c-Si, cobalt at a substitutional site, q = -1
functional: r2SCAN
remark: rough, as its electronic state depends on the k-points; its structure depends on the supercell's size
shortest Co–Si interatomic distance: 2.19 angstrom
bond-stretching force constant k between Co and its nearest Si neighbor: 9.6 eV/Å²
distance between Co and its 2nd closest neighboring Si atom: 2.21 angstrom
Co–Si stretching force constant for the 2nd nearest Si atom: 9.1 eV/Å²
distance from Co to each of its 3rd to 4th closest Si neighbors: 2.21 angstrom
Co–Si bond-stretching force constant k (3rd–4th closest Si atoms): 7.6 eV/Å²

4H-SiC, cobalt replacing carbon, 4H, Co_C(k), q = -1, Co atom relaxed off-site, akin to an Co_i–vacancy complex
functional: HSE06
remark: from a small supercell, whose images affect the defect strongly
interatomic distance between Co and the 7th nearest of the silicon atoms neighboring it or its starting position: 3.44 angstrom
stretching constant k(Co–Si) for the 7th nearest Si among atoms neighboring Co or its starting site: 0.1 eV/Å²